First-principles data

Formula, Symmetry, Case, Method, Remark, Result
amorphous 3:2:1 indium-gallium-zinc oxide, -, "O atom (of a hydroxyl; neighbours Ga at 1.89 Å (which has 4 O), In at 2.22 Å (6 O); H at 0.970 Å; 0.97 Å from the defect) at an O vacancy holding two H (charge +2; as one H on metal and a hydroxyl; the missing O was bonded to 1 In, 1 Ga and 1 Zn; nearest metals Zn at 1.9 Å, Ga at 1.9 Å, In at 2.3 Å, Ga at 3.3 Å and In at 3.7 Å)", HSE06 on r2SCAN geometries, "such values missed their lab check; a learned potential made the glass; the sign means little, as η is near 1", ¹⁷O quadrupolar coupling constant C_Q 6.84 MHz; η (EFG) 0.79
(101)-oriented alpha-cristobalite SiO₂ with 4.9 Q3 Si-OH surface sites per nm², -, "band of the O-H stretch of OH bonded to Zr (the 3rd highest in wavenumber of 3 such; one mode per cell) at the reacting site before the step Zr-O-H* + Hf(NMe2)4 → Zr-O-Hf(NMe2)3* + HNMe2 (earlier: ZrCl4 binds at O-H and loses Cl as HCl, then H2O replaces the grafted group's Cl with OH, releasing HCl (three times)), 1.6 nm² cell", r2SCAN+rVV10, such values missed their lab check in r2SCAN+rVV10, band position (harmonic approximation) 3801 cm^-1; fundamental frequency in the Morse oscillator model 3617 cm^-1; harmonic wavenumber after deuteration (H → D) 2766 cm^-1
polar orthorhombic (Pca21) HfO₂ with Y on 12.5% of the cation sites and Mo on 6.25% of the cation sites, -, "stress-free, one quasi-random Hf26Y4Mo2O64 cell, uniform polarization reversal through the tetragonal structure", HSE06 on r2SCAN+rVV10 geometries, -, calculated electronic band gap (at the transition state) 3.21 eV
diamond(111):H with one H bonded to every top-layer C, -, "surface C atom (bonded to 3 C, and to Zn of the adsorbate; level with the adsorbate-free surface's top heavy atom) beside the adsorbed product of the step C-H* + ZnEt2 → C-ZnEt* + C2H6, coverage 1.14 per nm²", r2SCAN+rVV10, the product may have lower forms, smallest bond length d(C–C) 1.53 Å; C-C bond length (max) 1.54 Å; carbon–zinc bond distance to the adsorbate 1.97 Å
porous carbon-doped oxide (SiCOH) with a methyl-to-silicon ratio of 2:3 (Si₂₇C₁₈O₄₅H₅₄ supercell), -, "reaction Si-O + CH3OH → Si-OCH3 + H-O of one molecule with one Si-O bond, at one 1.61 Å bond picked as typical, with the attacked Si bonded to 4 O, and the leaving O to 2 Si at an angle of 143° to the bond", transition-state theory on r2SCAN+rVV10, "not checked against measurements; the glass is a bond-switching model; the highest of 2 saddles; rough, as the saddle's unstable mode wasn't resolved; no tunnelling or back reaction", "log10 of the pre-exponential factor in s⁻¹ at 900 °C, including the zero-point contribution 11.3"
a shorted capacitor of polar (Pca21) ZrO2 (001) between Mo-ended MoN(0001) electrodes, -, "8 cation planes thick, NiAs-type MoN strained to fit the film, abrupt single-domain model, polarization counted from cubic fluorite", self-consistent HSE06 on r2SCAN+rVV10 geometries, not checked against measurements; the electrode is strained by up to 7.6%; a hybrid is unreliable in the metal, out-of-plane E-field in the film (negative if depolarizing) 5.4 MV/cm
amorphous ternary oxide containing gallium and zinc in a mole ratio of 2 to 1, -, "Zn atom (neighbours O at 1.90, 2.01, 2.06 and 2.11 Å; nearest metal Ga at 2.73 Å; 2.24 Å from the defect) at an O vacancy (charge +1; the missing O was bonded to 2 Ga and 1 Zn; nearest metals Ga at 1.9 Å, Zn at 2.2 Å, Ga at 2.7 Å, Ga at 3.1 Å and Ga at 3.3 Å)", LAK on r2SCAN geometries, not checked against measurements; a learned potential made the glass; the isotropic part lacks core polarization; this form is never the stable one in HSE06, isotropic value of the ⁶⁷Zn hyperfine A tensor 8.3 MHz; smallest-magnitude principal component of the zinc-67 hyperfine interaction 6.4 MHz; ⁶⁷Zn HFC tensor principal value of intermediate magnitude 8.2 MHz; largest-magnitude principal component of the zinc-67 hyperfine interaction 10.3 MHz
amorphous ternary oxide containing indium and gallium in a mole ratio of 1 to 2, -, "Ga atom (bonded to 5 O at 1.89 to 2.10 Å), defect-free, quenched sample 8", LAK on r2SCAN geometries, such values missed their lab check; a learned potential made the glass, nuclear quadrupole coupling constant C_Q of ⁷¹Ga 22.0 MHz
"Cl2 adsorbed on aminated monoclinic HfO2(001), with 3.8 bridging NH2 and 3.8 bridging OH per nm²", -, "coverage 0.95 per nm², intact", r2SCAN+rVV10, "the surface is metastable, as it has a lower form; at best metastable, as a reacted form is lower in r2SCAN+rVV10; a bond of the surface opens", "E_def,surf 0.90 eV; adsorbate strain energy (distortion/interaction analysis) 0.66 eV; adsorbate-surface interaction energy E_int at the adsorbed geometry -2.20 eV; nonlocal dispersion component of E_ads -0.24 eV; ZPE change on adsorption 0.03 eV; maximum adsorbate vibrational wavenumber (harmonic approximation) 293 cm^-1"
hydroxylated (010) face of beta-Ga₂O₃ bearing 5.8 terminal and 5.8 bridging OH groups per square nanometer, -, "W atom (in F5W; bonded to 5 F, and to O of the surface) of the adsorbed product of the step O-H* + WF6 → O-WF5* + HF, coverage 0.73 per nm²", r2SCAN ΔSCF on r2SCAN+rVV10 geometries, "its lab check passed, but had no case like this; its calibration, in a metal, may not carry over; the product may have lower forms; less sure, as electrons probably drifted into a level that the hole pulls down; functionals disagree widely; less sure for a transition metal in a compound", binding energy Eb of the tungsten 4f7/2 level with respect to the vacuum level of the surface without adsorbates (calibrated to one measured line) 42.44 eV
V_O near the HfO₂/Si(001) interface, -, "1.0 Å into the amorphous HfO2 from interface 2, the lower (001) face of Si against HfO2, total charge 0, reaction: the O vacancy + H2 → 2 H on its cations", RPBE, one path at one site in one model; the H2 is bound to the site; may include a change elsewhere in the stack; not checked against measurements, energy change from the isolated neutral site and gaseous H₂ to the initial state 1.02 eV; energy at the top of the minimum-energy path relative to the unreacted neutral site and isolated H₂ 1.10 eV; relative energy of the final state (zero: separated neutral site and H₂ gas molecule) 0.03 eV
Zn substituting for Hf near the a-HfO₂/a-In₃GaZn₂O₈ interface, -, "1.7 Å into the amorphous HfO2 from interface 2, at a site bonded to 6 O, Fermi level at the VBM of amorphous In3GaZn2O8, against hcp Zn and hcp Hf", HISS, one site in one model; a hybrid's energy for a metal is a doubtful reference; not checked against measurements, defect formation energy E_f for q = +1 8.04 eV; defect formation energy E_f for q = 0 9.32 eV; defect formation energy E_f for q = -1 11.93 eV
one extra Sn atom in carbon-doped silicon oxide (SiCOH) with a 1:3 methyl-to-Si ratio, -, "charge +2, Fermi level at mid-gap, mean over cells' lowest sites", r2SCAN+rVV10 on r2SCAN geometries, not checked against measurements; the glass is a bond-switching model, formation energy in the Sn-rich limit (bulk Sn reference) 3.35 eV; formation energy with μ_Sn set to the energy of an isolated Sn atom -0.04 eV
WC-type tantalum nitride, -, "vacancy-assisted diffusion of substitutional Pd on Ta sites, path: the lowest for long-range travel within one plane", PBEsol, a rival form or path lies close; not checked against measurements, "migration volume ΔVm = ∂Em/∂P 3.0 Å3; biaxial strain sensitivity of the activation energy for migration, (001) plane, tension positive -154 meV/%; smallest signed change in migration barrier per unit tensile strain over all orientations, uniaxial stress along [100] -99 meV/%; highest change in migration barrier per unit tensile strain over all orientations, uniaxial stress along [100] 35 meV/%"
gas-phase dissociative ionization e⁻ + SbMe2Ph → SbMePh + CH3⁺ + 2 e⁻, -, -, B2GP-PLYP-D3(BJ)//ωB97X-D3(BJ), not checked against measurements, thermodynamic threshold energy at 0 K 12.21 eV
amorphous 1:1:4 indium-gallium-zinc oxide, -, "Zn atom (bonded to 5 O at 1.91 to 2.19 Å), defect-free, quenched sample 6", r2SCAN with semicore states, "such values missed their lab check; a learned potential made the glass; the sign means little, as η is near 1", ⁶⁷Zn quadrupole coupling constant (C_Q) 22.0 MHz
Ir, Fm-3m, "step along [1-10] on the (110) surface, unreconstructed, one layer high, from the vicinal (5 5 -1) surface with terraces 9.6 Å wide, for the Ir atom with 9 neighbours within 3.25 Å", PBEsol, -, outward displacement from the bulk position normal to the vicinal surface -0.07 Å; average change from bulk in the lengths of bonds to neighboring atoms -1.5 %; occupied d-band center relative to the Fermi level -3.35 eV
rhenium (Re), P6₃/mmc, "free-standing 0.46 nm diameter [0001] nanowire, 5 atoms per repeat", RPBE on rescaled r2SCAN geometries, the relaxation wasn't fully converged, highest atom-resolved magnetic moment 0.46 Bohr magnetons; minimum local magnetic moment (negative if antiparallel to the largest) -0.11 Bohr magnetons; summed site magnetic moments Σm_i per 5-atom cell 0.76 Bohr magnetons
H-free amorphous silicon oxycarbide with 9 at.% C (Si₄₂C₁₀O₆₄ model), -, "reaction Si-O + CH3OH → Si-OCH3 + H-O of one molecule with one Si-O bond, at one 1.66 Å bond picked as typical, with the attacked Si bonded to 3 O and 1 C, and the leaving O to 2 Si at an angle of 129° to the bond", r2SCAN on r2SCAN+rVV10 geometries, the same calculation in r2SCAN+rVV10 missed its lab check on reaction energies; the glass is a bond-switching model, energy of the product minus that of the free molecule plus the empty glass 1.02 eV
amorphous ternary oxide containing indium and gallium in a mole ratio of 2 to 1, -, "O atom (neighbours Ga at 1.93 Å (which has 5 O), In at 2.12 Å (6 O), In at 2.23 Å (6 O), In at 2.26 Å (6 O)), defect-free, quenched sample 3, 1 eV broadening, energy scale calibrated to ZnO's measured peak", r2SCAN with a full core hole, such values missed their lab check; a learned potential made the glass, "O K-edge absorption threshold (taken at a cross-section of 0.25 Mb) 532.00 eV; E_centroid (O K-edge XAS, 528–548 eV) 538.37 eV; energy of the 1st of 3 peaks in the oxygen K-edge X-ray absorption spectrum 534.5 eV; energy position of oxygen K-edge XANES peak 2 of 3 536.4 eV; position of the 3rd of 3 oxygen K-edge X-ray absorption peaks 538.8 eV"
clean InAs(110), -, "reaction Te(C2H5)2(g) → TeC2H5* + C2H5* (dissociative adsorption; TeC2H5 goes to the In atom and C2H5 to the As atom) at two bonded surface atoms (bare In and bare As), 1.57 nm² cell", r2SCAN+rVV10, this method missed its lab check on barriers, Ea from the adsorbed state 1.84 eV; ΔETS with reactants at infinite separation as reference 0.47 eV; backward reaction barrier 2.00 eV
amorphous 3:1:1 indium-gallium-zinc oxide, -, "O atom (bonded to 2 In and 2 Ga; 2.82 Å from the defect) at interstitial H (charge +1; as a hydroxyl; nearest metals Zn at 2.2 Å, In at 2.4 Å, In at 2.6 Å, Ga at 2.6 Å and In at 2.9 Å)", r2SCAN, "not checked against measurements; a learned potential made the glass; without the cell's charged background, about 0.2 eV higher per unit of positive charge; with the core hole its sign may differ", initial-state O 1s core-level binding energy shift relative to the O average in the defect-free film 0.31 eV; defect-induced initial-state shift in the O 1s binding energy of the same atom -0.03 eV
V_Si near the nitrided SiO₂/4H-SiC interface on the polar faces, -, "0.6 Å into the 4H-SiC from interface 1, the Si face, (0001), of 4H-SiC against nitrided SiO2, at a site bonded to 3 C + 1 N, Fermi level at the VBM of 4H-SiC, against Si", r2SCAN, one site in one model; the defect moves or rebonds away from this site; not checked against measurements, defect formation energy E_f for q = +2 5.26 eV; defect formation energy E_f for q = +1 6.16 eV; defect formation energy E_f for q = 0 7.61 eV
wurtzite gallium nitride, -, "Zn-F pair (Zn_Ga–F_N), charge -1, atom: N with 3 Ga at 1.89 to 1.92 Å and 1 Zn at 1.99 Å, 2.0 Å from the defect", r2SCAN, -, ground-state Bader charge of N -1.59 e; Bader charge difference Δq of N (defective minus pristine crystal) 0.02 e
Si DB with three O nearest neighbours near the Si(001)/SiO₂ interface (model #3), -, "3.6 Å into the amorphous SiO2 from interface 2, total charge 0, reaction: Si-H + NH3 → Si-NH2 + H2", HSE06, one path at one site in one model; an end point may not be fully relaxed; the reactants have a lower arrangement; the products have a lower arrangement; not checked against measurements, reaction energy -0.23 eV
4H-silicon carbide, P6₃mc, "Si-Mg pair (Si_C–Mg_Si), on the quasi-cubic site of C and the quasi-cubic site of Si, net spin 0 μB at charge 0 and 1 μB at charge -1", HISS, such values missed their lab check, free-to-bound emission linewidth at 0 K (electron capture in charge state 0) 0.38 eV; PL band width W(0 K) for hole capture by the -1 state 0.35 eV
surface reaction O₂(ad) → 2 O(ad) on Ru(0001) with coadsorbed CO (5.9 nm⁻²), -, 1.02 nm² cell, harmonic transition-state theory on optB88-vdW//rev-vdW-DF2, "the same calculation in rev-vdW-DF2 missed its lab check on clean surfaces' barriers; any barrier to entering the layer is left out; no saddle, as the path falls straight to the products", log10 of the unblocked reaction probability per gas-surface encounter at 300 °C (no blocking by the layer) 0.0
AlAs, F-43m, "recoiling As atom, bonded to 4 Al, 144-atom cell at 0 K, kicked about 3° off [-1-1-1], 3° from pointing at a bonded neighbour, on a line that passes 0.1 Å from the Al atom 2.5 Å ahead", r2SCAN molecular dynamics, -, peak kinetic energy of any non-PKA atom (6.91 eV recoil) 3.4 eV; peak kinetic energy of any non-PKA atom (8.29 eV recoil) 4.2 eV; peak kinetic energy of any non-PKA atom (9.95 eV recoil) 5.2 eV; peak kinetic energy of any non-PKA atom (10.9 eV recoil) 5.8 eV; peak kinetic energy of any non-PKA atom (11.9 eV recoil) 6.4 eV
N at the Σ9 (114)[1-10] symmetric tilt grain boundary in fcc Rh, -, "interstitial, 3.26 solute atoms per nm²", PBEsol + Landauer transport, the same calculation in r2SCAN missed its lab check on pure metals' clean boundaries; may not be converged, impurity-induced excess boundary resistance (resistance × area) 0.169 fΩ m²; specific resistance 0.588 fΩ m²; average probability of electron reflection 58.1 %; conductance per area from the Landauer formula 0.9880 ×10¹⁵ S/m²
alpha-quartz germanium dioxide, P3₁21, "O-site F, net spin 0 μB at charge +1 and 1 μB at charge 0", DD-r2SCAN, one charge is never the lowest (negative U); such values missed their lab check, vertical photoionization energy for electron emission from charge state 0 4.58 eV; vertical emission energy for recombination of a valence band hole with the defect in charge state 0 3.25 eV
Al(CH₃)I₂* → Al(CH₃)I* + I* on Al/Cu-terminated η2-CuAl(001) (axes b < c < a), -, -, optB88-vdW//rev-vdW-DF2, the same calculation in rev-vdW-DF2 missed its lab check; the saddle has no imaginary mode on a rigid slab, energy barrier for the surface reaction from the adsorbed initial state 0.34 eV; TS energy vs. gas-phase reactant -2.03 eV
Si vacancy with 3 added H near the amorphous SiO₂/amorphous InGaZnO₄ interface, -, 1.8 Å into the amorphous SiO2 from interface 1, r2SCAN, one site in one model; includes a wider rearrangement of the stack; an unsure charge correction; not checked against measurements, "Eb relative to 3 free H atoms (positive if bound), at fixed charge q = -1 13.88 eV; −ΔE for the capture of 3 free H atoms, EF at midgap of a-InGaZnO₄ 13.35 eV; −ΔE for the capture of 3 free H atoms, EF at the CBM of a-InGaZnO₄ 13.01 eV"